Simulation summary

With r2SCAN meta-GGA, we obtain for Mn2Co4AlSi (C2/m) a D(E) averaged from about 0.4 eV below to about 0.4 eV above EF of 0.415 states/eV per atom, a spin polarization ratio near the Fermi energy of 63.17 % and a maximum site-projected spin moment of 3.007 μB. Calculations on TiRuIrSn (I-4m2) with optB88-vdW yield a D(E) averaged from about 0.4 eV below to about 0.4 eV above EF of 0.369 states/eV per atom. Calculations on a Cd-for-In substitution (Cd_In) in Mg2La3In (C2/m) (1 in 4) with r2SCAN+SOC yield a D(E) averaged from about 0.4 eV below to about 0.4 eV above EF of 0.943 states/eV per atom. With r2SCAN+SOC, we obtain for Ba2Ga3Si (P-6m2) a D(E) averaged from about 0.4 eV below to about 0.4 eV above EF of 0.504 states/eV per atom. With r2SCAN+SOC, we obtain for a neutral vacant Sc site (Va_Sc) in ScPdAg (Cmcm) (36-atom cell) a D(E) averaged from about 0.4 eV below to about 0.4 eV above EF of 0.456 states/eV per atom. With optB88-vdW, we obtain for a neutral vacant Cu site (Va_Cu) in Heusler HfCu2Al (Fm-3m) (32-atom cell) a D(E) averaged from about 0.4 eV below to about 0.4 eV above EF of 0.292 states/eV per atom. With BEEF-vdW, we obtain for SrPdAuGa2 (Cmme) a D(E) averaged from about 0.4 eV below to about 0.4 eV above EF of 0.497 states/eV per atom. With HSE06 hybrid DFT, we obtain for a neutral H interstitial in BaRh2Zn (R3m) (32-atom cell) a D(E) averaged from about 0.4 eV below to about 0.4 eV above EF of 0.415 states/eV per atom. Calculations on Sc2HfNiCu2Al3 (Cm) with DFT (PBEsol) yield a D(E) averaged from about 0.4 eV below to about 0.4 eV above EF of 0.554 states/eV per atom. With optB88-vdW, we obtain for In substituting for Ti (12-fold site) in Ti5Se4 (I4/m) (1 in 15) a D(E) averaged from about 0.4 eV below to about 0.4 eV above EF of 0.724 states/eV per atom. With HSE06 hybrid DFT, we obtain for a Cd-for-In substitution (Cd_In) (9-fold site) in AgIn5 (I4/mcm) (1 in 20) a D(E) averaged from about 0.4 eV below to about 0.4 eV above EF of 0.315 states/eV per atom. With DFT (PBEsol), we obtain for a Zr-for-Nb substitution (Zr_Nb) in Cr2TaNbC4 (R-3m) (1 in 4) a D(E) averaged from about 0.4 eV below to about 0.4 eV above EF of 0.599 states/eV per atom, a spin polarization ratio near the Fermi energy of 37.00 % and a maximum site-projected spin moment of 1.530 μB.